Formula	Case	Method	Remark	Result
SiH3(NMe2) adsorbed on bare amorphous HfO2	coverage 0.84 per nm², intact	r²SCAN+rVV10	one small patch, and a learned potential made the glass	surface distortion energy 1.52 eV; molecular deformation energy on adsorption 3.46 eV; interaction energy between the distorted adsorbate and distorted surface -7.13 eV; nonlocal correlation contribution to the adsorption energy (dispersion) -0.46 eV
NF3 adsorbed on bare GaN(10-10)	coverage 1.01 per nm², intact	r²SCAN+rVV10	at best metastable, as a reacted form is lower in r2SCAN+rVV10	surface distortion energy 0.01 eV; molecular deformation energy on adsorption 0.02 eV; interaction energy between the distorted adsorbate and distorted surface -0.44 eV; nonlocal correlation contribution to the adsorption energy (dispersion) -0.19 eV; ZPE change on adsorption 0.03 eV; highest adsorbate harmonic frequency 1066 cm^-1
WF6 on fluorine-treated hexagonal La2O3(0001), F density 15.0 nm⁻²	molecular adsorption, coverage 0.83 nm⁻²	r²SCAN+rVV10	one of several forms of this termination; the surface is metastable, as it has a lower form	surface distortion energy 0.44 eV; molecular deformation energy on adsorption 1.34 eV; interaction energy between the distorted adsorbate and distorted surface -2.54 eV; nonlocal correlation contribution to the adsorption energy (dispersion) -0.44 eV
BCl3 adsorbed on bare tetragonal SrTiO3(001) with TiO2 termination	molecular adsorption, coverage 0.83 nm⁻²	r²SCAN+rVV10	the real surface's reconstruction is left out	surface distortion energy 1.31 eV; molecular deformation energy on adsorption 2.45 eV; interaction energy between the distorted adsorbate and distorted surface -6.34 eV; nonlocal correlation contribution to the adsorption energy (dispersion) -0.41 eV; ZPE change on adsorption 0.03 eV; highest adsorbate harmonic frequency 1095 cm^-1